DFT results

Q: What does HSE06 give for CaAg2S2 in #141?
A: The calculated lowest direct bandgap is 2.74 eV.

Q: What does r2SCAN+U give for Mn2O3 (manganese(III) oxide) in #205?
A: The magnetic moment is 1.6 Bohr magnetons per atom.